First-principles data

evGW0 run on KAg23S8F8 (P1) finished: calculated bandgap = 1.32 eV
r²SCAN run on AgGe₃₂Si₃₁ (111) (#215) finished: E_surf = 1.34 J/m2
r2SCAN+rVV10 run on KNi₂In₉ intermetallic (#191) finished: bulk modulus = 55 GPa
r2SCAN+rVV10 run on Y₂SbSe (#166) finished: atomic volume = 26.6 Å³/atom
r²SCAN run on CaMnO3 (Pnma), (210) surface finished: E_surf = 1.56 J/m2
r2SCAN+rVV10 run on SnGeTe3 (P-31m) finished: atomic volume = 31.9 Å³/atom
r2SCAN+rVV10, without spin-orbit coupling, averaged at 300 K, over all directions run on strontium zinc arsenide SrZn₂As₂ (#164) finished: ⟨m_h*⟩ = 0.33 m₀
r²SCAN run on NdMg₅Ni intermetallic (#63), (011)-oriented surface, spin-paired calculation finished: E_surf = 1.02 J/m2
r2SCAN+U run on SrCu4F12 (Immm) finished: maximum magnetic moment on an individual atom = 1.00 Bohr magnetons, saturation magnetization = 0.00 T, magnitude of the spin polarisation P at the Fermi energy = 0.00 %, magnetic energy difference ΔE = E_other − E_FM (lowest-energy other order) = -102 meV per magnetic atom
r2SCAN+U run on calcium chromium molybdenum oxide Ca₂CrMoO₆ (#12) finished: density = 4.74 g/cm3, energy above the convex hull of competing phases = 20 meV per atom
r²SCAN run on Pd6Se (Pnma), (010) surface finished: E_vac − E_F = 4.81 eV
r²SCAN run on CoNi₆Cu intermetallic (#166) finished: density = 9.25 g/cm3, energy above the convex hull of competing phases = 23 meV per atom, cohesion energy = 4.55 eV per atom, Fermi-level density of states = 1.16 per eV per atom
r2SCAN+rVV10 run on FeCo₅ intermetallic (#164) finished: atomic volume = 11.0 Å³/atom
r²SCAN run on Nb₂Fe₃Co intermetallic (#194) finished: density = 8.40 g/cm3, energy above the convex hull of competing phases = 52 meV per atom, cohesion energy = 5.31 eV per atom, Fermi-level density of states = 1.12 per eV per atom
r²SCAN run on LaZnGeO (P4/nmm) finished: shear elastic modulus = 35 GPa, Young's modulus of elasticity = 90 GPa
r2SCAN+rVV10, against HSE06's band edges run on ordered Mg₀.₄Cd₀.₆Se (#119), phosphorus atom occupying a selenium lattice site finished: acceptor transition level relative to the valence band maximum = 0.87 eV, trap depth of the deepest defect level, relative to the nearest band edge = 0.87 eV